{"compound": "Mo(110)/4H-SiC(0001) interface with As on the Si site", "system": "1.22×10¹⁴ per cm²", "method": "r²SCAN", "remark": "a lone dopant may differ; an idealized interface; this method failed its lab check on Si and Ge", "relative energy of the dopant on a bulk-like Si site in 4H-SiC, referenced to the main interface site [eV]": 2.31, "relative energy of the substitutional impurity on the Si site in the 5th atomic layer of 4H-SiC (main interface site = 0) [eV]": 1.70, "relative energy of the substitutional impurity on the Si site in the third atomic layer of 4H-SiC, referenced to the main interface site [eV]": 1.27, "relative energy of the substitutional impurity on the Si site in the 1st atomic layer of 4H-SiC (main interface site = 0) [eV]": 0.00}
{"compound": "P in place of Si at the interface of TiC(111) on 4H-SiC(0001)", "system": "3.05×10¹⁴ per cm²", "method": "r²SCAN", "remark": "a lone dopant may differ; an idealized interface; this method failed its lab check on Si and Ge", "relative energy of the dopant on a bulk-like Si site in 4H-SiC, referenced to the main interface site [eV]": 1.71, "relative energy of the substitutional impurity on the Si site in the 5th atomic layer of 4H-SiC (main interface site = 0) [eV]": 1.42, "relative energy of the substitutional impurity on the Si site in the third atomic layer of 4H-SiC, referenced to the main interface site [eV]": 0.91, "relative energy of the substitutional impurity on the Si site in the 1st atomic layer of 4H-SiC (main interface site = 0) [eV]": 0.00}